Simulation summary

1. SrCaCu₄Al₆ in P6/mmm, No. 191: DFT (LDA) (remark: doubtful: it includes the strain energy of another functional's geometry) ΔH_mix relative to SrCu₂Al₃ (P6/mmm) and CaCu₂Al₃ (P6/mmm) 2.694 meV per atom